When SnGe (F-43m) (+4.5% biaxial strain in the (001) plane) is calculated with DFT (PBEsol), the crystal density is 5.317 g/cc, the average nearest-neighbor distance is 2.692 angstrom, the minimum first-shell distance around Ge is 2.692 angstrom, the longest Ge bond length in the first coordination shell is 2.692 angstrom and the out-of-plane strain normal to (001) is -4.327 %.
We ran DFT (PBEsol) on TaMoSi2P2 (P4mm) and found that its crystal density is 7.599 g/cc, its average nearest-neighbor distance is 2.517 angstrom, its a-axis lattice constant is 3.381 angstrom, its length of lattice vector c is 7.553 angstrom and its average of the 9 shortest interatomic distances from the Mo site is 2.579 angstrom.
We ran r2SCAN meta-GGA on ordered Zr0.5Hf0.5O2 (I4_1/a) and found that its crystal density is 8.302 g/cc, its average nearest-neighbor distance is 2.052 angstrom, its a-axis lattice constant is 5.066 angstrom, its length of lattice vector c is 10.40 angstrom and its average bond length from Hf to its 4 closest atoms is 2.046 angstrom.
When In3GaN2SbAs (Cm) is calculated with r2SCAN meta-GGA, the crystal density is 6.303 g/cc, the average nearest-neighbor distance is 2.226 angstrom, the a-axis lattice constant is 12.61 angstrom, the b lattice parameter is 3.910 angstrom, the length of lattice vector c is 6.912 angstrom and the β angle of the conventional unit cell is 98.87 degrees.